Computed values

crystal, symmetry, theory, remark, formation energy [eV per atom]
orthorhombic LiZr₃, Pmmn, DFT (LDA), doubtful: it includes the strain energy of another functional's geometry, 0.23
stannite Cu₂HgSnSe₄, -, DFT-PBEsol, -, -0.26
rhombohedral FeRu₂In, R3̄m, DFT-r2SCAN, -, 0.08
tetragonal NaCl₂F, P4/mmm, RPA@r2SCAN, -, -1.42